Computed values

Bi2Sb2Se3Te3 in Cm, monoclinic
functional: r²SCAN+D3(BJ)
calculated max. energy gap near EF: 0.290 eV
calculated energy of the lowest unoccupied state relative to the highest occupied state: 0.290 eV

1T-hafnium disulfide in P-3m1, trigonal, under +3% of biaxial strain in the (0001) plane
functional: HSE06
calculated max. energy gap near EF: 1.920 eV
calculated energy of the lowest unoccupied state relative to the highest occupied state: 1.920 eV
measured: unstrained HfS2 (P-3m1): band gap = 1.96 eV

wurtzite CdS in P63mc
functional: HSE06
calculated max. energy gap near EF: 2.199 eV
calculated energy of the lowest unoccupied state relative to the highest occupied state: 2.199 eV
measured: band gap = 2.42 eV (wurtzite, at Γ)

PbTiO3 in Pmm2, P substituting for O (site 1 of 3), under +0.75% of biaxial strain in the (100) plane, 1 in 18
functional: PBE
calculated max. energy gap near EF: 0.831 eV
calculated energy of the lowest unoccupied state relative to the highest occupied state: 0.000 eV

ordered Hf0.25Zr0.75O2 in Amm2, orthorhombic, neutral V_O (site 1 of 6), 24-atom cell
functional: HSE06@PBE
calculated max. energy gap near EF: 3.696 eV
calculated energy of the lowest unoccupied state relative to the highest occupied state: 2.079 eV

ScAl3N4 in Cm
functional: WC
calculated max. energy gap near EF: 3.382 eV
calculated energy of the lowest unoccupied state relative to the highest occupied state: 3.382 eV

silver nitrite in Imm2, orthorhombic, neutral V_O, 32-atom cell
functional: HSE06@PBE
remark: doubtful
calculated max. energy gap near EF: 1.295 eV

ordered Hf0.5Ti0.5O2 in Pc, monoclinic
functional: PBEsol
calculated max. energy gap near EF: 2.935 eV
calculated energy of the lowest unoccupied state relative to the highest occupied state: 2.935 eV
measured: Hf0.5Ti0.5O2 (orthorhombic, Pbcn): optical gap = 3.42 eV (film, annealed, indirect allowed transition, XPS Hf:Ti 0.38:0.62, optical absorption)